Computed values

1. the reaction O2* → 2 O* on N-terminated ε-TaN(10-11): optB88-vdW//rev-vdW-DF2 (remark: the same calculation in rev-vdW-DF2 missed its lab check; probably too high; it probably has a faster way to split; no saddle, as the path falls straight to the products; a reactant or product has no intact minimum) highest energy on the proposed pathway, relative to the vapour-phase reactant -5.02 eV
2. unsupported 10-cation-layer (111) slab cleaved from ferroelectric o-ZrO2 (Pca21), polar axis c, bare: r2SCAN+rVV10 (remark: not checked against measurements; the k-mesh can miss a band edge) Eea relative to the bulk conduction-band edge (positively polarised face) 1.37 eV, electron affinity of the P− face measured from the bulk EC 4.67 eV
3. initially bare AlN(10-10), after adsorbing 8.6 F per nm², 0.93 nm² cell: rev-vdW-DF2//r2SCAN+rVV10 (remark: a rebuilt layer, which a real surface needn't reach) shift of the vacuum level from the unmodified surface, relative to the potential deep in the slab 1.66 eV
4. Si dangling bond (backed by three O) with added O near the interface of SiO2 on the polar faces of 4H-SiC, 4.6 Å into the amorphous SiO2 from interface 1, the Si face, (0001), of 4H-SiC against SiO2: HSE06 hybrid DFT (remark: one site in one model; a lower structure may be missing; the passivant also bonds to other atoms; this method missed its lab check) Fermi level above the 4H-SiC VBM at which charge states 0 and -1 have equal formation energy 0.53 eV